[PET-OMat-S (machine-learned potential)] hexagonal Ni2AsI (P-6m2, no. 187): bulk modulus B = 79 GPa
[GW (G0W0@PBEsol)] cubic BeZn3S4 (P-43m, no. 215): calculated E_gap = 3.8 eV
[DFT (LDA)] cubic GeTe (Fm-3m), (100) surface, 18.0 Å film: IP = 4.6 eV
[DFT-PBEsol] Cd2AsCl (R3m), (11-20) surface, 6.6 Å film: surface formation energy = 0.2 J/m^2
[DFT-PBE] Fe7Co (I4/mmm), under -2.4% of biaxial strain in the (001) plane: N(E) within ~0.4 eV of E_F = 0.852 states/eV per atom, spin polarisation in the vicinity of the Fermi level = 18.28 %, largest atomic spin magnetic moment = 2.328 μ_B
[DFT-PBEsol] trigonal GaAl5As6 (P3m1, no. 156): calculated largest spacing between adjacent energy levels near the Fermi level = 1.170 eV, calculated energy gap between occupied and unoccupied states = 1.170 eV
[DFT-r2SCAN] In3GaTe2Se2 (C2): calculated smallest direct gap = 0.525 eV
[DFT-PBE] tetragonal BVS4 (I-4, no. 82), (100) facet, 12.6 Å thick: work function Φ = 5.3 eV